Computed values

formula, space group, system, functional, remark, result
the gas-phase reaction Nb(NEt2)5 → Nb(NHEt)(NEt2)4 + C2H4, -, -, transition-state theory on PBE0-D3(BJ), not checked against measurements, log10 of the high-pressure rate constant in s⁻¹ (200 °C) -15.7; log10 of the high-pressure rate constant in s⁻¹ (300 °C) -10.6; log10 of the high-pressure rate constant in s⁻¹ (400 °C) -6.9
one Se atom on free-standing monolayer h-BN with a divacancy, -, -, transition-state theory on rev-vdW-DF2 on r²SCAN+rVV10 geometries, "not checked against measurements; bonds of the sheet break open; only between two bound sites, not for getting free; leaving the opening costs more; rough, by a factor of ten or more; no tunnelling", "log10 of the rate of crossing the barrier through the sheet in s⁻¹ (from where it lands, 25 °C) 4.9; log10 of the rate of crossing the barrier through the sheet in s⁻¹ (from where it lands, 400 °C) 9.2"
InGaZnO4 (IGZO), "P2/m, No. 10", "Ga_{Zn}–Zn_{Ga} complex, no cation disorder, lowest-energy defect geometry at each charge", DD-r²SCAN, not checked against measurements, "relaxation volume (charge +1, Fermi level at the valence band top) 4.3 Å³; relaxation volume (charge +1, Fermi level at the conduction band bottom) 7.9 Å³"
"Be and Sn co-doped wurtzite AlN (25% and 25% of cation sites, respectively)", -, "0 GPa, Al24Be12Sn12N48 quasirandom supercell, single configuration", HSE06, -, longitudinal sound speed along c at open circuit 8.67 km/s
glassy SiO2, -, "reaction Si-O + HBr → Si-Br + H-O of one molecule with one Si-O bond, typical-bond average, N = 3", r²SCAN on r²SCAN+rVV10 geometries, the same calculation in r2SCAN+rVV10 missed its lab check on reaction energies; a learned potential made the glass; at some sites the attacked bond doesn't fully break, "reaction energy (from the free gas and the empty glass, negative if favourable) 1.55 eV"
a-InGaZnO (In:Ga:Zn = 1:1:4), -, "Zn atom (bonded to 4 O; 3.40 Å from the defect) at an O vacancy holding one H (charge +1; as H on metal; the missing O was bonded to 1 In, 1 Ga and 2 Zn; nearest metals Ga at 1.9 Å, Zn at 2.0 Å, In at 2.5 Å, Zn at 2.6 Å and Zn at 3.3 Å)", r²SCAN, such values missed their lab check; a learned potential made the glass, quadrupole coupling C_Q of ⁶⁷Zn 18.4 MHz; field-gradient asymmetry η 0.25
a-InGaZnO (In:Ga:Zn = 1:3:2), -, "O atom (bonded to 3 Ga; to 1 In and 2 Ga without the defect; 3.34 Å from the defect) at an O vacancy (charge 0; the missing O was bonded to 3 In and 1 Ga; nearest metals Ga at 1.7 Å, In at 2.2 Å, In at 2.5 Å, In at 2.6 Å and Zn at 3.1 Å)", LAK on r²SCAN geometries, such values missed their lab check; a learned potential made the glass, quadrupole coupling C_Q of ¹⁷O -3.09 MHz
the gas-phase reaction Ge(dmap)2 + H2O → Ge(OH)(dmap) + Hdmap, -, dmap: 1-dimethylamino-2-propoxo, transition-state theory on r²SCAN-D4//PBE0-D3(BJ), not checked against measurements; the barrier from the reactants' complex may be much higher, log10 of the rate per molecule in s⁻¹ under 100 Pa of the co-reactant (200 °C) -2.9; log10 of the rate per molecule in s⁻¹ under 100 Pa of the co-reactant (300 °C) -2.1; log10 of the rate per molecule in s⁻¹ under 100 Pa of the co-reactant (400 °C) -1.5
a Si dangling bond (backed by two N and one O) near the interface of Si4O5N2 on Si(001), -, "1.9 Å into the amorphous Si4O5N2 from interface 1, total charge 0, reaction: Si-H + NH3 → Si-NH2 + H2", HISS, one path at one site in one model; an end point may not be fully relaxed; the path dips below its start; not checked against measurements, reaction energy (final less initial state) -0.14 eV
adsorbate-free CoSi2(111) cut to expose an intact Si-Co-Si sandwich layer, -, "O atom (bonded to S, and to Si of the surface; one of 2 alike) of intact adsorbed SO2, 0.91 nm⁻² coverage", r²SCAN ΔSCF on r²SCAN+rVV10 geometries, "its lab check passed, but had no case like this", "core-level O 1s binding energy (from the Fermi level, calibrated to one measured line) 531.21 eV"
polar Pca2₁ phase of HfO2 with 3.12 cat.% Ca and compensating vacancies on 1.56% of O sites, -, "0% biaxially strained (001) film, disorder represented by a single Hf31CaO63 SQS, concerted polarization flip via Pbcm as the oxygens pass between cations from one side of their plane to the other", PBEsol, the same calculation in r2SCAN+rVV10 missed its lab check; real films switch at far lower fields, intrinsic coercive field from the path's steepest slope (forward) 18.7 MV/cm; intrinsic coercive field from the path's steepest slope (backward) 18.7 MV/cm
"one Co atom on free-standing pristine monolayer h-BN, at 4% biaxial tension", -, -, RPBE on r²SCAN+rVV10 geometries, the same calculation in r2SCAN+rVV10 missed its lab check, "binding energy (at its deepest site, against the free atom, positive if bound) 0.17 eV; energy relative to the free atom (at the transition state for passing through) 3.70 eV"
Pb2ZrTiO6 (PZT 50/50), "R3m, No. 160", As_{i} defect, HSE06, a lower state may be missing; a further charge may be stable; this method missed its lab check, highest stable charge 5 e
amorphous In-Ga mixed oxide with a molar In-to-Ga ratio of 1:1, -, "O atom (bonded to 1 In and 3 Ga at 1.86 to 2.17 Å), quenched sample no. 2, free of defects", HSE06 on r²SCAN geometries, such values missed their lab check; a learned potential made the glass, quadrupole coupling C_Q of ¹⁷O -3.60 MHz
AlPd, "P213, No. 198", Vac_{Pd} defect, RPBE + defect scattering theory, not checked against measurements, residual resistivity in the dilute limit 11.4 μΩ cm per at.%
formation of adsorbed carbon and boron atoms from adsorbed BC on silicon-terminated NbSi2(10-12), -, -, rev-vdW-DF2, not checked against measurements, reaction energy (each species adsorbed separately) 0.41 eV